Al(C2H5)3Cl adsorbed on the Al/Ru-terminated RuAl(110) surface | rev-vdW-DF2 (remark: a bond is so stretched that an adsorbate may be little more than its pieces; some starts fell apart, so it may be short-lived) | shortest bond from adsorbate Al to surface Ru 2.59 Å | shortest bond from adsorbate Al to surface Al 2.95 Å | shortest bond from adsorbate C to surface Ru 2.25 Å | shortest bond from adsorbate H to surface Ru 1.84 Å | shortest bond from adsorbate Cl to surface Ru 2.47 Å | shortest bond from adsorbate Cl to surface Al 2.69 Å